Computed values

Sn4SeS3Te4 (space group Cm), +3.6% shear strain between [010] and [100] / HSE06+D3(BJ) / density of states within about 0.4 eV of the Fermi level: 0.098 states/eV per atom
SnVW2S8 (space group Imm2, No. 44) / r²SCAN+D3(BJ) / density of states within about 0.4 eV of the Fermi level: 0.206 states/eV per atom / spin polarisation near the Fermi level: 34.47 % / largest spin moment on one atom: 1.239 μB
Ni9Pt2Co (space group P-3m1, No. 164), +0.5% (0001) biaxial strain / PBEsol / density of states within about 0.4 eV of the Fermi level: 1.443 states/eV per atom / spin polarisation near the Fermi level: -58.83 % / largest spin moment on one atom: 1.887 μB / energy relative to the unstrained cell: 0.833 meV/atom / mean in-plane stress, positive in tension: 2.323 GPa
Ag8Bi2Sb (space group C2/m), on the lattice of Ag8Sn2Sb / PBEsol / density of states within about 0.4 eV of the Fermi level: 0.294 states/eV per atom
W3NbS7Se (space group P3m1, No. 156), at p = 1 GPa / LDA+SOC / density of states within about 0.4 eV of the Fermi level: 0.220 states/eV per atom
ZrMo2S8 (space group C2/m) / rSCAN / density of states within about 0.4 eV of the Fermi level: 0.176 states/eV per atom
Sn2WS4Se2 (space group P1, No. 1), Cm site ordering / LDA / density of states within about 0.4 eV of the Fermi level: 0.329 states/eV per atom
Au6Pd2Sn3Sb (space group Pmm2) / LDA / density of states within about 0.4 eV of the Fermi level: 0.450 states/eV per atom
Ga3NAs2 (space group P3m1, No. 156) / OFR2 / density of states within about 0.4 eV of the Fermi level: 0.086 states/eV per atom
In2Ag6Cu3 (space group C2/m, No. 12), in the unit cell of Au3Ag6In2 / r²SCAN+rVV10 / density of states within about 0.4 eV of the Fermi level: 0.284 states/eV per atom
ordered ZrTaTe0.25Se0.75 (space group I4mm, No. 107) / HSEsol / density of states within about 0.4 eV of the Fermi level: 0.471 states/eV per atom
SnNiRe (space group P-43m, No. 215) / SCAN / density of states within about 0.4 eV of the Fermi level: 0.875 states/eV per atom / spin polarisation near the Fermi level: 14.51 % / largest spin moment on one atom: 0.722 μB
AlZnRhIr (space group P42/mmc, No. 131) / HSE06 (remark: doubtful) / density of states within about 0.4 eV of the Fermi level: 0.229 states/eV per atom
Pt3PdLa4Si4 (space group P1, No. 1), C2 site ordering / r²SCAN-L / density of states within about 0.4 eV of the Fermi level: 0.641 states/eV per atom
TiMo3Te8 (space group C2/m, No. 12), in the unit cell of Zr3TiTe8 / rev-vdW-DF2 / density of states within about 0.4 eV of the Fermi level: 0.760 states/eV per atom / spin polarisation near the Fermi level: 4.62 % / largest spin moment on one atom: 0.985 μB
C42H24N16S2 (space group P-1, No. 2) / optB86b-vdW / density of states within about 0.4 eV of the Fermi level: 0.067 states/eV per atom